Al2S2ClBr (space group Cm) | HSE06+D3 | lowest ω_opt(Γ) (< 0 if imaginary) 51.46 1/cm
Cd5SSe3Te (space group R3m), at 4 GPa | Stillinger-Weber (force field) | atomic volume 26.4 Å^3/atom
tetragonal PbTiO3 (space group P4mm) | SCAN+rVV10 | theoretical minimum direct band gap 2.619 eV
In2GaAsBi2 (space group I-4m2) | r2SCAN (remark: doubtful) | lowest ω_opt(Γ) (< 0 if imaginary) 30.83 1/cm
HfPtAl (space group P63/mmc), fixed TiPtAl cell | PBEsol | theoretical bandgap energy 0.00 eV
silver tetrathiophosphate (space group Pmn21), biaxially strained by +1% in the (100) plane, cell otherwise fixed | PBEsol | lowest ω_opt(Γ) (< 0 if imaginary) 33.01 1/cm
In3Al2P3As2 (space group Imm2), -1% (001) biaxial strain | HSE06 (remark: without LO-TO splitting) | maximum zone-center phonon frequency (no LO-TO splitting) 428 1/cm
CsZnSbBr4Cl2 (space group C2) | r2SCAN+D3(BJ) | average electronic part of the relative permittivity 3.370 | static refractive index n(0) averaged over directions 1.836
Mg2SnGeAsP3 (space group P1) | PBEsol | K_0 61 GPa
Rb3TeH (space group Pm-3m) | DD-RSH-CAM | theoretical minimum direct band gap 4.429 eV
Mg2Cd2SeTe3 (space group Amm2) | PBEsol | K_0 40 GPa
γ-Ge3N4 (space group Fd-3m), +2% uniaxial strain along [001], other dimensions held | PBEsol (remark: doubtful: two programs disagree under PBEsol) | E_strain 4.521 meV/atom
BiGaO3 (space group Cm) | r2SCAN | theoretical minimum direct band gap 3.448 eV
BaAl (space group Cmcm) | r2SCAN | theoretical bandgap energy 0.00 eV
Lu2HfIr3Co3In3 (space group Imm2) | PBEsol (remark: not the ground state) | atomic volume 16.3 Å^3/atom
CsKPdGe2 (space group P-6m2) | LDA | atomic volume 38.9 Å^3/atom